Calculated properties

DFT (PBEsol) predicts that ZrCaN$_{2}$ (R$\bar{3}$m) (at 4.5 GPa) (remark: without LO-TO splitting) has a highest zone-center phonon of 619 cm⁻¹.
r2SCAN meta-GGA predicts that Ga4N3Sb (Pm) (remark: without LO-TO splitting) has a highest zone-center phonon of 727 cm⁻¹.